crystal & case & theory & remark & ¹⁷O quadrupole coupling C_Q (eQV_zz/h) [MHz] \\
\hline
InGaZnO$_4$ in a low-density amorphous state at 4.75 g/cm³ & O atom (bonded to 1 In and 2 Ga at 1.79 to 2.08 Å), defect-free, melt-quenched sample 4 & LAK on r2SCAN geometries & such values missed their lab check; a learned potential made the glass & 5.06 \\